First-principles data

Compound	Space group	Method	Density [g/cm³]	Energy above competing phases [meV/atom]
trigonal Rb2LiMoCl6	P-3m1	r2SCAN+U+rVV10	3.17	-23